orthorhombic W-Mo compound W₃Mo₄ (space group Fmm2) (-1.6% axial strain in the [001] direction) was studied in MACE-MPA-0 (machine-learned potential), where its strain energy Es equals 4.435 meV per atom and its σ_uniaxial (tensile > 0) equals -5.642 GPa.
Within PBEsol, trigonal Hg₅ZnSe₅Te (space group P3) (ε_biax = +3% in the (0001) plane, all other strains zero) is found to have a strain energy Es of 15.99 meV per atom and an average in-plane stress (σxx + σyy)/2 (tensile > 0) of 3.006 GPa.